{"compound": "oxygen vacancy (V_O) in a-InGaZnO4", "system": "E_F = E_CBM, μ = ½E(O2)", "method": "HISS", "remark": "a learned potential made the glass; not checked against measurements", "standard deviation over sites of the formation energy (charge +2) [eV]": 0.64}
{"compound": "V_OH defect (one H inside an O vacancy) in a-In-Ga-Zn-O with In:Ga:Zn = 2:3:1", "system": "E_F = E_C, with ½O2 and ½H2 as reference states", "method": "r2SCAN", "remark": "a learned potential made the glass; not checked against measurements", "standard deviation over sites of the formation energy (charge +1) [eV]": 0.45}
{"compound": "single H substituting for one O in amorphous In–Zn oxide of composition In:Zn = 1:3", "system": "E_F = E_C, with ½O2 and ½H2 as reference states", "method": "HISS", "remark": "a learned potential made the glass; not checked against measurements", "standard deviation over sites of the formation energy (charge +1) [eV]": 0.38}
{"compound": "single H substituting for one O in amorphous In–Ga oxide of composition In:Ga = 2:1", "system": "E_F = E_C, with ½O2 and ½H2 as reference states", "method": "DD-PBE0", "remark": "a learned potential made the glass; not checked against measurements; some of its traps are shallow in r2SCAN, and may ionise in a larger cell", "standard deviation over sites of the formation energy (charge -1) [eV]": 0.48}
{"compound": "substitutional F at the O site in a-InGaZnO with In:Ga:Zn = 4:1:1", "system": "E_F = E_C, with ½F2 and ½O2 as reference states", "method": "HISS", "remark": "a learned potential made the glass; not checked against measurements; some sites trap no further electrons", "standard deviation over sites of the formation energy (charge +1) [eV]": 0.34}
{"compound": "substitutional Cl at the O site in a-InGaZnO with In:Ga:Zn = 3:1:1", "system": "E_F = E_C, with ½Cl2 and ½O2 as reference states", "method": "HSE06", "remark": "a learned potential made the glass; not checked against measurements; some sites trap no further electrons", "standard deviation over sites of the formation energy (charge +1) [eV]": 0.64}
{"compound": "amorphous indium gallium zinc oxide (In:Ga:Zn = 2:1:2 in atomic ratio) with interstitial hydrogen", "system": "E_F = E_CBM, μ = ½E(H2)", "method": "r2SCAN", "remark": "a learned potential made the glass; not checked against measurements", "standard deviation over sites of the formation energy (charge +1) [eV]": 0.21, "standard deviation over sites of the formation energy (charge -1, counting only the hydride at -1) [eV]": 0.28}
{"compound": "V_OH defect (one H inside an O vacancy) in a-In-Ga-Zn-O with In:Ga:Zn = 1:3:6", "system": "E_F = E_C, with ½O2 and ½H2 as reference states", "method": "HISS", "remark": "a learned potential made the glass; not checked against measurements", "standard deviation over sites of the formation energy (charge +1) [eV]": 0.40}
{"compound": "F on O's site in amorphous In-Ga-Zn oxide (In:Ga:Zn = 5:1:6)", "system": "Fermi level at the conduction band minimum, against ½F2 and ½O2", "method": "HISS", "remark": "a learned potential made the glass; not checked against measurements; some sites trap no further electrons", "standard deviation over sites of the formation energy (charge +1) [eV]": 0.34}
{"compound": "interstitial H in amorphous In-Ga-Zn oxide (In:Ga:Zn = 2:1:3)", "system": "Fermi level at the conduction band minimum, against ½H2", "method": "HISS", "remark": "a learned potential made the glass; not checked against measurements", "standard deviation over sites of the formation energy (charge +1) [eV]": 0.26, "standard deviation over sites of the formation energy (charge -1, counting only the hydride at -1) [eV]": 0.32}
{"compound": "F on O's site in amorphous In-Zn oxide (In:Zn = 2:1)", "system": "Fermi level at the conduction band minimum, against ½F2 and ½O2", "method": "r2SCAN", "remark": "a learned potential made the glass; not checked against measurements; some sites trap no further electrons", "standard deviation over sites of the formation energy (charge +1) [eV]": 0.26}
{"compound": "an O vacancy holding two H in amorphous Ga-Zn oxide (Ga:Zn = 1:1)", "system": "Fermi level at the conduction band minimum, against ½O2 and ½H2", "method": "HISS", "remark": "a learned potential made the glass; not checked against measurements", "standard deviation over sites of the formation energy (charge +2) [eV]": 0.58, "standard deviation over sites of the formation energy (charge 0) [eV]": 0.46}
{"compound": "amorphous indium gallium zinc oxide (In:Ga:Zn = 3:2:1 in atomic ratio) with interstitial oxygen", "system": "E_F = E_CBM, μ = ½E(O2)", "method": "HSE06", "remark": "a learned potential made the glass; not checked against measurements, and a related check on crystals missed", "standard deviation over sites of the formation energy (charge 0) [eV]": 0.22, "standard deviation over sites of the formation energy (charge -2) [eV]": 0.20}
{"compound": "one F atom replacing one O atom in a-In2O3", "system": "E_F = E_C, with ½F2 and ½O2 as reference states", "method": "HSE06 (relaxed in HSE06)", "remark": "a learned potential made the glass; not checked against measurements; the sites that gave a value needn't be typical; some sites trap no further electrons; some of its traps are shallow in r2SCAN, and may ionise in a larger cell", "standard deviation over sites of the formation energy (charge -1) [eV]": 0.78}
{"compound": "substitutional F at the O site in a-InGaZnO with In:Ga:Zn = 1:4:1", "system": "E_F = E_C, with ½F2 and ½O2 as reference states", "method": "r2SCAN", "remark": "a learned potential made the glass; not checked against measurements", "standard deviation over sites of the formation energy (charge +1) [eV]": 0.40}
{"compound": "an O vacancy holding one H in amorphous In-Ga-Zn oxide (In:Ga:Zn = 1:3:2)", "system": "Fermi level at the conduction band minimum, against ½O2 and ½H2", "method": "HSE06", "remark": "a learned potential made the glass; not checked against measurements; some of its traps are shallow in r2SCAN, and may ionise in a larger cell", "standard deviation over sites of the formation energy (charge -1) [eV]": 0.49}